Computed values

Compound; Space group; Functional; Remark; Bulk bandgap retention at the surface with a semilocal functional [%]
AgIrS2; R-3m; derived from a search for surface states (r2SCAN+rVV10); -; 78
Al2SiTe; I-42d; derived from a search for surface states (r2SCAN+rVV10); may differ on a face or cut of like energy; 69
LaYO3 (lanthanum yttrium oxide); #73; derived from a search for surface states (r2SCAN); -; 78
AgGaTeSe; #24; derived from a search for surface states (r2SCAN+rVV10); may differ on a face or cut of like energy; 100
Y2HfO5; Cmcm; derived from a search for surface states (r2SCAN); may differ on a face or cut of like energy; 92
Zn2AlO2N; #36; derived from a search for surface states (r2SCAN); may differ on a face or cut of like energy; 83
wurtzite-derived Zn3MoN4; -; derived from a search for surface states (r2SCAN); may differ on a face or cut of like energy; 93
chalcopyrite AgGaSe2; I-42d; derived from a search for surface states (r2SCAN+rVV10); may differ on a face or cut of like energy; 100
fresnoite (Ba2TiSi2O8); -; derived from a search for surface states (r2SCAN); "may differ on a face or cut of like energy; a learned potential puts a cut that couldn't be used 0.42 J/m² lower"; 63
InAl3As4; #215; derived from a search for surface states (r2SCAN); -; 73
MgCd2ZnO4; #74; derived from a search for surface states (r2SCAN+rVV10); may differ on a face or cut of like energy; 93
BaY2O4 (barium yttrium oxide); #62; derived from a search for surface states (r2SCAN); may differ on a face or cut of like energy; 86
BaCdAsF; #129; derived from a search for surface states (r2SCAN); -; 88
BiInTe; #62; derived from a search for surface states (r2SCAN+rVV10); -; 100
AgAl3As2Te2; #35; derived from a search for surface states (r2SCAN+rVV10); may differ on a face or cut of like energy; 100
pyrochlore calcium pyrotantalate; -; derived from a search for surface states (r2SCAN); a learned potential puts a cut that couldn't be used 0.16 J/m² lower; 81